First-principles data

According to transition-state theory on optB88-vdW//r2SCAN+rVV10, the reaction O-H* + MoO2Cl2 → O-MoO2Cl* + HCl at a full inhibitor layer of acetic acid (bound by AcOH + OH* → C2H3O2* + H2O; 3.4 per nm²), less one molecule per cell, on amorphous SiO2 with 4.1 OH per nm² (1.45 nm² cell, gas at 10 Pa) (remark: not checked against measurements; an unconfirmed saddle; one patch of a glass that a learned potential made; the separated products may be too high; the slab has a lower form; with estimated vibrations) has a log10 of the net rate per site in s⁻¹, ignoring competing reactions (250 °C) of 0.5, a log10 of the net rate per site in s⁻¹, ignoring competing reactions (400 °C) of 0.3 and a log10 of the net rate per site in s⁻¹, ignoring competing reactions (550 °C) of 0.2.